crystal & system & functional & remark & result \\
\hline
amorphous In-Ga-Zn oxide (In:Ga:Zn = 2:3:1) & Ga atom (bonded to 5 O; 3.53 Å from the defect) at an O vacancy (charge 0; the missing O was bonded to 1 In and 2 Ga; nearest metals Ga at 1.4 Å, Ga at 1.7 Å, In at 2.3 Å, Ga at 3.5 Å and Zn at 3.6 Å) & r²SCAN & not checked against measurements; a learned potential made the glass; with the core hole its sign may differ & initial-state Ga 1s binding-energy shift (relative to its element's mean in the defect-free film) -0.14 eV; initial-state Ga 1s binding-energy shift (relative to the same atom without the defect) -0.03 eV \\
substitutional Sb on the Ni site 0.7 Å below the Ni-terminated δ-Ni$_2$Si(100) surface & off-site relaxation of Sb, indices for a cell with b < a < c & RPBE on rescaled rev-vdW-DF2 geometries & the same calculation in rev-vdW-DF2 missed its lab check on pure metals; reference state: a host atom moved far off its site; reference state: metastable, as a structure with a displaced host atom lies lower & segregation energy (from the like site 3.8 Å deep, negative if this site is favored) -2.94 eV \\